Task: estimate the r2SCAN+rVV10 result for Au2O(SeO3)2 (space group Pba2).
Answer: energy of the nonpolar reference structure relative to the polar phase 316 meV atom⁻¹

Q: What does DFT (r2SCAN) give for Ho3CuGeS7 (space group P63)?
A: The energy of the nonpolar reference structure relative to the polar phase is 213 meV atom⁻¹.

Q: What does r2SCAN+rVV10 give for Ag2GeTe2S (space group Cmc21)?
A: The energy of the nonpolar reference structure relative to the polar phase is 51.9 meV atom⁻¹.

Q: What does r2SCAN+rVV10 give for wurtz-stannite AgCd2GaSe4?
A: The energy of the nonpolar reference structure relative to the polar phase is 143 meV atom⁻¹.